DFT results

Crystal, Symmetry, System, Functional, Remark, Result, measured
In3Ga2As3Sb2, R3m, -, DFT-PBE, -, bulk modulus 46 GPa, -
MnP-type PdGe(010), Pnma, 7.1 Å thick film, DFT-PBE, doubtful: it includes the strain energy of another functional's geometry, surface energy 1.11 J/m2, -
tetragonal Mg2 O3 Zn1, I4/mmm, -, DFT (LDA), -, calculated band gap 2.19 eV, -
GaAl3P3As, R3m, "(11-20) surface, 5.8 Å film", PET-MAD-S 1.6+D3(BJ) (machine-learned potential), -, surface energy 1.12 J/m2, -
cubic Co1 Mo1 Ta2, Fm-3m, -, DFT-PBE, -, elastic Debye temperature 345.8 K, -
GdTaO4, P2/c, "Zr substituting for Ta, 1 in 4", DFT-PBEsol, -, lattice constant a 5.182 Å; lattice constant b 5.454 Å; lattice constant c 5.340 Å; mean distance from the doped site to its 6 nearest neighbours 2.118 Å; change in volume per atom 0.348 %, -
wurtzite HgTe(10-10), -, 8.0 Å thick film, HSE03, -, electron affinity 4.04 eV, HgTe (F-43m): electron affinity 5.5 eV
triclinic Al4 Ga2 In1 O12 Sc1, P1, -, DFT-PBEsol, -, mean electron effective mass 0.34 m_e, -
VCrBr3Cl3, -, sheet, hybrid DFT (HSE06), -, largest spin moment on one atom 3.039 μB, -
CoNiAl2, Pmma, "neutral Al-on-Ni antisite, 32-atom cell", DFT-PBEsol, -, density of states within about 0.4 eV of the Fermi level 0.483 states/eV per atom, -
orthorhombic ordered Ga0.5Al0.5P0.75As0.25, Pmm2, "neutral Ga_Al defect, 32 atoms per supercell, pure elements as reference", PBE+D3(BJ), doubtful: it includes the strain energy of another functional's geometry, formation energy 0.34 eV, -
magnesite (MgCO3), R-3c, "neutral C_i defect, calculated in a cell of 30 atoms", optB88-vdW, -, calculated widest gap near the Fermi level 2.042 eV; calculated gap between filled and empty levels 1.988 eV, -